Computed values

When ordered K₀.₅Na₂.₅VOS₃ (P2₁) (temperature: 300) is calculated with Boltzmann equation in r²SCAN, the average phonon linewidth-to-frequency ratio at room temperature from the Boltzmann transport equation with r2SCAN is 8.85 %. We ran Boltzmann equation in r²SCAN on AuNa₂P (P6₃/mmc) and found that its average phonon linewidth-to-frequency ratio at room temperature from the Boltzmann transport equation with r2SCAN is 6.30 %. When C₃Na₂O₆ (C2/c) (temperature: 300) is calculated with Boltzmann equation in r²SCAN, the average phonon linewidth-to-frequency ratio at room temperature from the Boltzmann transport equation with r2SCAN is 61.39 %. We ran Boltzmann equation in r²SCAN+rVV10 on Tl2SiTe4 (Pnma) (temperature: 300) and found that its average phonon linewidth-to-frequency ratio at room temperature from the Boltzmann transport equation with r2SCAN is 10.86 %. When AlC₄NSi₄ (Pmn2₁) is calculated with Boltzmann equation in r²SCAN+rVV10, the average phonon linewidth-to-frequency ratio at room temperature from the Boltzmann transport equation with r2SCAN is 0.14 %, the orientation-averaged phonon thermal conductivity at room temperature from r²SCAN Boltzmann transport calculations is 285.71 W/(m K) and the r²SCAN+rVV10 κl,avg at room temperature and grain size d = 20 nm is 30.29 W/(m K). When Ra3Ac(BO3)3 (R-3) (temperature: 300) is calculated with Boltzmann equation in r²SCAN, the average phonon linewidth-to-frequency ratio at room temperature from the Boltzmann transport equation with r2SCAN is 14.10 %. When Cd₂O₈Te₃ (P1) is calculated with Boltzmann equation in r²SCAN, the average phonon linewidth-to-frequency ratio at room temperature from the Boltzmann transport equation with r2SCAN is 8.83 %. When Br₂Cl₂MgNaRb (P2₁/c) is calculated with Boltzmann equation in r²SCAN, the average phonon linewidth-to-frequency ratio at room temperature from the Boltzmann transport equation with r2SCAN is 14.57 %. When delafossite CuAlO2 (R-3m) (temperature: 300) is calculated with Boltzmann equation in r²SCAN, the average phonon linewidth-to-frequency ratio at room temperature from the Boltzmann transport equation with r2SCAN is 1.78 % and the proportion of κL due to wave-like phonon tunnelling at room temperature (Boltzmann equation, r2SCAN) is 0.25 %. When Ba2Sr4Au3Bi3 (I4/mmm) (temperature: 300) is calculated with Boltzmann equation in r²SCAN+rVV10, the average phonon linewidth-to-frequency ratio at room temperature from the Boltzmann transport equation with r2SCAN is 11.38 %. We ran Boltzmann equation in r²SCAN on CsO₃P (P4̄2₁c) (temperature: 300) and found that its average phonon linewidth-to-frequency ratio at room temperature from the Boltzmann transport equation with r2SCAN is 8.60 %. We ran Boltzmann equation in r²SCAN on B₂LuO₆V (R3̄) (temperature: 300) and found that its average phonon linewidth-to-frequency ratio at room temperature from the Boltzmann transport equation with r2SCAN is 1.35 % and its proportion of κL due to wave-like phonon tunnelling at room temperature (Boltzmann equation, r2SCAN) is 3.14 %. We ran Boltzmann equation in r²SCAN on CaKO₄V (P2₁/c) (temperature: 300) and found that its average phonon linewidth-to-frequency ratio at room temperature from the Boltzmann transport equation with r2SCAN is 30.02 %. When BeAlB (F-43m) (temperature: 300, grain: 20) is calculated with Boltzmann equation in r²SCAN, the average phonon linewidth-to-frequency ratio at room temperature from the Boltzmann transport equation with r2SCAN is 1.40 % and the proportion of κL due to wave-like phonon tunnelling at room temperature (Boltzmann equation, r2SCAN) is 1.37 %. When K2BeGeS4 (C2) (temperature: 300) is calculated with Boltzmann equation in r²SCAN, the average phonon linewidth-to-frequency ratio at room temperature from the Boltzmann transport equation with r2SCAN is 10.62 %. When BiMnO₅Pt (Pbam) (temperature: 300) is calculated with Boltzmann equation in r²SCAN, the average phonon linewidth-to-frequency ratio at room temperature from the Boltzmann transport equation with r2SCAN is 1.89 % and the proportion of κL due to wave-like phonon tunnelling at room temperature (Boltzmann equation, r2SCAN) is 10.62 %.